DFT results

When the (110) surface of SrScCuSeTe2 (Cmcm) (7.9 Å film) is calculated with GGA-PBEsol, the theoretical bandgap energy is 1.02 eV. When the (010) surface of vanadium germanide V5Ge (Cmmm) (12.2 Å film) is calculated with HSEsol+SOC, the theoretical bandgap energy is 0.00 eV. When a film with its surfaces parallel to the (11-20) planes of titanium vanadium carbide TiV2C2 (about 7 Å thick (on the ordered crystal's own axes), with Zr for the outermost Ti) is calculated with r²SCAN, the theoretical bandgap energy is 0.00 eV. When the (001) surface of YIr4Ga6 intermetallic (I-42m) (4.6 Å film) is calculated with LDA, the theoretical bandgap energy is 0.00 eV. When the (101) surface of Sr3Ca4 (I4/mmm) (9.0 Å film) is calculated with HSE, the theoretical bandgap energy is 0.00 eV. When the titanium vanadium germanide TiVGe (P4/nmm) is calculated with r²SCAN, the theoretical bandgap energy is 0.00 eV. We ran HSE on Cs2LiAgBrCl3 (Pmm2) and found that its theoretical bandgap energy is 3.68 eV. We ran r²SCAN on Ti3Cu2In3 intermetallic (P-62m) and found that its theoretical bandgap energy is 0.00 eV. We ran SOGGA on the (10-10) surface of YCoGa intermetallic (P-62m) (17.9 Å film) and found that its theoretical bandgap energy is 0.00 eV. When the (100) surface of CuIrS2 (C2/m) (5.8 Å film) is calculated with HSE (remark: doubtful: the cells may differ in a second way, such as a distortion that only some of them made, so their differences needn't come from the stated change), the theoretical bandgap energy is 1.66 eV. We ran HSE on Ni3CuAl2 intermetallic (P4/mmm) and found that its theoretical bandgap energy is 0.00 eV. When ScHfRuCo intermetallic (P4mm) is calculated with HSE, the theoretical bandgap energy is 0.00 eV.